Computed values

* AgInSeSO8 (Cm): r2SCAN meta-GGA (remark: doubtful: two programs disagree under PBEsol) Voigt-Reuss-Hill Poisson ratio ν<sub>VRH</sub> 0.290
* cubic Ba<sub>3</sub>Pd<sub>4</sub>Zn<sub>4</sub> (I-43m, no. 217): DFT (PBEsol) Voigt-Reuss-Hill Poisson ratio ν<sub>VRH</sub> 0.344, polycrystalline longitudinal sound velocity 3.647 km/s, aggregate shear-wave velocity V<sub>S</sub> 1.781 km/s, elastic Debye temperature θ<sub>D</sub> 210.6 K